Calculated properties

At the r2SCAN+SOC level, a Pb2CdSSe2(100) slab (I4mm) (8.4 Å thick) shows a CBM depth below vacuum of 4.00 eV. According to HSEsol, a Li4ZnN2(11-20) slab (R-3m) (7.2 Å thick) has a CBM depth below vacuum of 2.14 eV. At the HSE06 level, the (11-20) surface of ZnAlAsSe (R3m) (6.0 Å film) shows a CBM depth below vacuum of 4.23 eV. According to HISS, the (11-20) surface of UBi2O6 (P-3m1) (3.9 Å film) has a CBM depth below vacuum of 2.83 eV.